## monoclinic BaS$_3$Sn$_2$ (#11), mobile electrons
HSE06 + SOC results
highest power factor over relaxation time (300 K): 7.9 ×10¹⁰ W/(m K² s)
highest power factor over relaxation time (600 K): 12 ×10¹⁰ W/(m K² s)
highest power factor over relaxation time (900 K): 15 ×10¹⁰ W/(m K² s)

## 6H-Ba$_3$O$_9$Ru$_2$Y
r2SCAN and HSE06 results
static dielectric constant: 24.3

## GeSe2 (Fdd2)
r2SCAN+rVV10 results
remark: without LO-TO splitting
highest zone-center phonon frequency: 323 cm⁻¹

## tetragonal Cu$_4$Se$_4$Ti (#121)
DFT (r2SCAN) results
nearest neighbours (Cu–Se): 2.41 Å
nearest neighbours (Ti–Se): 2.43 Å

## rhombohedral NaO$_6$PdSr$_3$ (#167)
DFT (r2SCAN) results
mean on site force constant (Na): 73 N/m
mean on site force constant (Sr): 109 N/m
mean on site force constant (Pd): 563 N/m
mean on site force constant (O): 142 N/m

## monoclinic O$_7$Si$_2$Ti$_2$ (#12)
hybrid DFT (HSE06) results
electronic permittivity: 3.45
refractive index: 1.86
birefringence: 0.055
reflectance below the gap: 0.090
electronic polarisability: 13.0 Å³ per formula unit

## tetragonal F$_6$Li$_2$V (#136), at 300 K
r2SCAN+U results
median free path (heat carriers): 5.7 nm
median speed (heat carriers): 2.8 km/s
median lifetime (heat carriers): 2.1 ps

## monoclinic niobium(IV) pyrophosphate (#4), at 300 K
DFT (r2SCAN) results
cubic forces at classical thermal displacements percent of harmonic: 13
four phonon percent of heat carrying phonons scattering: 23
tunnelling percent of conductivity: 14